LaInO3(010)/Rh(111) interface by r²SCAN+rVV10 with HSE06 band edges -> Ec − EF at the interface 2.11 eV
GaAs(001) contacted by CuTe by r²SCAN with HSE06 band edges (remark: this method failed its lab check) -> Ec − EF at the interface 0.47 eV, EF − Ev at the interface 0.75 eV
Bi2SiO5(100) covered by fcc Co(100) by r²SCAN+rVV10 with HSE06 band edges (remark: this method failed a lab check: a barrier's change between two metals on one substrate) -> Ec − EF at the interface 1.22 eV
InAlAs2(110) contacted by YIn3 by r²SCAN with HSE06 band edges (remark: this method failed its lab check) -> Ec − EF at the interface 0.46 eV, EF − Ev at the interface 0.90 eV
PbI2(0001) [4H polytype] covered by Pt(111) by r²SCAN+rVV10 with HSE06 band edges (remark: this method failed a lab check: a barrier's change between two metals on one substrate) -> Ec − EF at the interface 0.27 eV
VS2/1L PbI2 contact by r²SCAN+rVV10 with HSE06 band edges (remark: this method failed a lab check: a barrier's change between two contacts, against spectra) -> Ec − EF at the interface 1.184 eV
Cr(100)/1L Bi2Se3 contact by r²SCAN+rVV10 with HSE06 band edges (remark: the sheet didn't stay whole; this method failed a lab check: a barrier's change between two contacts, against spectra) -> Ec − EF at the interface -0.40 eV
SiO2(100) [P4_12_12] covered by NbO(110) by r²SCAN+rVV10 with HSE06 band edges (remark: this method failed a lab check: a barrier's change between two metals on one substrate) -> Ec − EF at the interface 2.68 eV, EF − Ev at the interface 4.87 eV
P213 PtAl(111) on Fm-3m Mg2Ge(111) by r²SCAN+rVV10 with HSE06 band edges (remark: this method failed a lab check: a barrier's change between two metals on one substrate) -> Ec − EF at the interface 0.44 eV, EF − Ev at the interface -0.02 eV
4H-SiC channel with a Sr0.7Al0.3O0.84N0.21 dielectric by r²SCAN with hybrid band edges (remark: a learned potential made the glass; this method failed a lab check: barrier for electrons) -> CBO (Sr0.7Al0.3O0.84N0.21 relative to 4H-SiC) -0.354 eV
NaMgF3(101) covered by NbAs(001) by r²SCAN+rVV10 with HSE06 band edges (remark: this method failed a lab check: a barrier's change between two metals on one substrate) -> Ec − EF at the interface 4.17 eV, EF − Ev at the interface 5.44 eV
HfTe2/1L BiOI contact by r²SCAN+rVV10 with HSE06 band edges (remark: this method failed a lab check: a barrier's change between two contacts, against spectra) -> Ec − EF at the interface -0.048 eV
Fm-3m NdTe(100) on F-43m BP(100) by r²SCAN+rVV10 with HSE06 band edges (remark: this method failed a lab check: a barrier's change between two metals on one substrate; 4f levels left out) -> Ec − EF at the interface 1.48 eV, EF − Ev at the interface 0.46 eV
P21/m MoTe2(001) on Cc Ga2S3(010) by r²SCAN+rVV10 with HSE06 band edges (remark: this method failed a lab check: a barrier's change between two metals on one substrate) -> Ec − EF at the interface 0.82 eV, EF − Ev at the interface 2.16 eV
Si channel with a Ti0.9Y0.1O1.95 dielectric by r²SCAN with hybrid band edges (remark: a learned potential made the glass; this method failed its lab check) -> CBO (Ti0.9Y0.1O1.95 relative to Si) 0.288 eV
AuIn2(111)/1L BiOI contact by r²SCAN+rVV10 with HSE06 band edges (remark: this method failed a lab check: a barrier's change between two contacts, against spectra) -> Ec − EF at the interface -0.543 eV
I41md TaAs(103) on I-43d Bi4Ge3O12(110) by r²SCAN+rVV10 with HSE06 band edges (remark: this method failed a lab check: a barrier's change between two metals on one substrate) -> Ec − EF at the interface 1.59 eV
InAlAs2(110) contacted by Yb by r²SCAN with HSE06 band edges (remark: this method failed a lab check: a barrier's change between two contacts on one III–V crystal; this method failed a lab check: a barrier's change between two nitrides or other such compounds on Si or Ge) -> Ec − EF at the interface 0.16 eV
Cmce Ga(001) on C2/c Bi2Se3O10(110) by r²SCAN+rVV10 with HSE06 band edges (remark: this method failed a lab check: a barrier's change between two metals on one substrate) -> Ec − EF at the interface 0.90 eV
rhombohedral GeTe(11-20) covered by TiAlN2(001) [rock salt (100)] by r²SCAN+rVV10 with HSE06 band edges (remark: this method failed a lab check: a barrier's change between two metals on one substrate) -> Ec − EF at the interface 0.21 eV, EF − Ev at the interface 0.39 eV
monolayer BiOBr on Cd(0001) by r²SCAN+rVV10 with HSE06 band edges (remark: this method failed a lab check: a barrier's change between two contacts, against spectra) -> Ec − EF at the interface -0.52 eV
P-62m TaN(10-10) on Cmc21 Bi2GeO5(110) by r²SCAN+rVV10 with HSE06 band edges (remark: this method failed a lab check: a barrier's change between two metals on one substrate) -> Ec − EF at the interface 0.45 eV, EF − Ev at the interface 2.99 eV
Ge(111) contacted by Cu3Se2 by r²SCAN with HSE06 band edges (remark: this method failed its lab check) -> Ec − EF at the interface 0.32 eV, EF − Ev at the interface 0.34 eV
monolayer Bi2Se3 on TiN(110) by r²SCAN+rVV10 with HSE06 band edges (remark: the sheet didn't stay whole; this method failed a lab check: a barrier's change between two contacts, against spectra) -> Ec − EF at the interface -0.612 eV
Ni(111)/1L BiOCl contact by r²SCAN+rVV10 with HSE06 band edges (remark: this method failed a lab check: a barrier's change between two contacts, against spectra) -> Ec − EF at the interface -0.435 eV
PdSe2(001) covered by LiZn(100) by r²SCAN+rVV10 with HSE06 band edges (remark: this method failed a lab check: a barrier's change between two metals on one substrate) -> Ec − EF at the interface 0.41 eV
P213 CoSi(110) on Pnnm FeSe2(101) by r²SCAN+rVV10 with HSE06 band edges (remark: this method failed a lab check: a barrier's change between two metals on one substrate) -> Ec − EF at the interface 0.67 eV, EF − Ev at the interface 0.89 eV
Pnma FeB(001) on P63/mmc CuAlO2(10-10) by r²SCAN+rVV10 with HSE06 band edges (remark: this method failed a lab check: a barrier's change between two metals on one substrate) -> Ec − EF at the interface 1.15 eV, EF − Ev at the interface 2.35 eV
4H-SiC channel with an YO0.91N0.39 dielectric by r²SCAN with hybrid band edges (remark: a learned potential made the glass; this method failed a lab check: barrier for electrons) -> CBO (YO0.91N0.39 relative to 4H-SiC) -0.393 eV
BP(100) covered by Fe(100) by r²SCAN+rVV10 with HSE06 band edges (remark: this method failed a lab check: a barrier's change between two metals on one substrate) -> Ec − EF at the interface 1.03 eV, EF − Ev at the interface 0.91 eV
ZrSiSe/1L BiOBr contact by r²SCAN+rVV10 with HSE06 band edges (remark: this method failed a lab check: a barrier's change between two contacts, against spectra) -> Ec − EF at the interface -0.037 eV
BiInO3(010) covered by MoC(10-10) by r²SCAN+rVV10 with HSE06 band edges (remark: this method failed a lab check: a barrier's change between two metals on one substrate) -> Ec − EF at the interface 1.48 eV